| formula | space group | system | functional | remark | theoretical band gap [eV] | measured |
|---|---|---|---|---|---|---|
| cubic TiSnBa2O6 | Fm-3m, cubic | - | GW (G0W0 from PBE) | - | 4.82 | - |
| orthorhombic CdLiCl3 | Cmc21, orthorhombic | - | HSE06+D3(BJ) | - | 4.61 | - |
| orthorhombic V2MgO4 | Cmcm, orthorhombic | nonmagnetic calculation | HSE | - | 0.00 | - |
| orthorhombic Pt5Hf3 | Pbam, orthorhombic | - | HSE | - | 0.00 | - |
| Mo2Re2S7Te | Pm | - | r2SCAN+rVV10 | - | 0.00 | - |
| cubic RhMnTiGe | F-43m, cubic | - | BLYP | doubtful: the gap is so narrow that the bands may be crossed or inverted | 0.09 | - |
| NiAs-type chromium monosulfide | - | keeping the NbS lattice | LDA | - | 0.00 | - |
| tetragonal UGeTe | I4/mmm, tetragonal | - | HSE | - | 0.00 | - |
| monoclinic C14H10 | P21, monoclinic | - | N12-SX | - | 3.66 | - |
| monoclinic Sn3MoS6Se2 | Pm, monoclinic | - | LDA | - | 0.00 | - |
| rhombohedral Ga3InSb3As | R3m, rhombohedral | -3% strain along [11-20], no Poisson relaxation | PBEsol+D3(BJ) | - | 0.00 | - |
| hexagonal Mn3S2Te | P63mc, hexagonal | keeping the Mg3S2Te lattice | GGA-PBEsol | - | 0.00 | - |
| tetragonal dicobalt boride (Co2B) | I4/mcm, tetragonal | +1% strain along [110], no Poisson relaxation | HSE12s | doubtful: it relaxed to a cell whose proportions differ from the given one's by over 8% | 0.00 | unstrained Co2B (I4/mcm): band gap = 0 eV (a metal, no gap) |
| orthorhombic IrLaCa2 | Cmcm, orthorhombic | - | GGA-PBEsol | - | 0.00 | - |
| tetragonal Bi4Pt4Zr2Hf | I-42m, tetragonal | +2.25% shear, axes [100] and [001] | HSE | - | 0.62 | - |
| orthorhombic Al6CoMo4Fe | Amm2, orthorhombic | - | HSE | - | 0.00 | - |